Computed values

- CoNi2Cu3Sn6 (space group R-3): hybrid DFT (HSE06) theoretical E_gap 0.00 eV
- Cs2NaLiSe2 (space group P-4m2): DD-PBE0+SOC theoretical E_gap 3.77 eV
- hexagonal CGeSi2 (space group P63mc): DFT (PBEsol) theoretical E_gap 0.00 eV
- tetragonal indium cadmium fluoride In2CdF4 (space group I4/mmm): DFT (LDA) theoretical E_gap 0.73 eV
- rhombohedral CCaO3 (space group R32): hybrid DFT (HSE06) theoretical E_gap 6.98 eV
- trigonal Ge3Si2Sn (space group P3m1): hybrid DFT (HSE06) (remark: doubtful) theoretical E_gap 0.30 eV
- tetragonal strontium palladium ruthenium germanide SrPdRuGe2 (space group I-4m2): GAM theoretical E_gap 0.00 eV
- cubic PtAl3 intermetallic (space group Pm-3m): TPSS theoretical E_gap 0.00 eV